Calculated properties

According to r2SCAN with spin–orbit coupling, triclinic C15H17Cl2NO2 [P-1] has a valence-band spin-splitting energy of 0.00 meV, a spin-splitting coefficient αVB of 0.00 eV Å, a conduction-band spin splitting of 0.00 meV and a coefficient α of the linear-in-k spin splitting in the conduction band of 0.00 eV Å.
At the r2SCAN with spin–orbit coupling level, orthorhombic ordered Cs0.2Rb0.8H [Immm] shows a valence-band spin-splitting energy of 0.00 meV, a spin-splitting coefficient αVB of 0.00 eV Å, a conduction-band spin splitting of 0.00 meV and a coefficient α of the linear-in-k spin splitting in the conduction band of 0.00 eV Å.
At the r2SCAN with spin–orbit coupling level, C16H11NO3 [P-1] shows a valence-band spin-splitting energy of 0.00 meV, a spin-splitting coefficient αVB of 0.00 eV Å, a conduction-band spin splitting of 0.00 meV and a coefficient α of the linear-in-k spin splitting in the conduction band of 0.00 eV Å.
According to r2SCAN with spin–orbit coupling, orthorhombic Cs2F4OPo [Cmcm] has a valence-band spin-splitting energy of 0.00 meV, a spin-splitting coefficient αVB of 0.00 eV Å, a conduction-band spin splitting of 0.00 meV and a coefficient α of the linear-in-k spin splitting in the conduction band of 0.00 eV Å.